Calculated properties

At the hybrid DFT (HSE06) level, isolated zirconium in 2-nm-thick HfO2 atop 1.4-nm-thick SiO2 shows a binding energy E_b of 0.000 eV.